Calculated properties

Formula; System; Functional; Remark; Result
bixbyite yttrium(III) oxide; Si_Y–Si_Y complex, charge +1, spin 1/2, on the Y site with 6 O at a mean 2.28 Å and the Y site with 6 O at a mean 2.28 Å, about C1 symmetry, nucleus: O with 4 Y at 2.22 to 2.39 Å, 2.39 Å from the atom with the most spin; r2SCAN on HSE06 geometries; "this charge is never the stable one; in a test radical the isotropic part was over 25% off the all-electron value"; "¹⁷O A_iso -18.8 MHz; anisotropic ¹⁷O hyperfine coupling constant b (A∥ = a + 2b) -3.70 MHz"
MoO₂Br adsorbate on a Mo/Si-terminated (110) slab of tetragonal MoSi₂; -; optB88-vdW//rev-vdW-DF2; the same calculation in rev-vdW-DF2 missed its lab check on binding energies; "free energy of adsorption with harmonic vibrational contributions at 200 °C and 10 Pa -3.13 eV; free energy of adsorption with harmonic vibrational contributions at 300 °C and 10 Pa -2.84 eV; free energy of adsorption with harmonic vibrational contributions at 400 °C and 10 Pa -2.55 eV"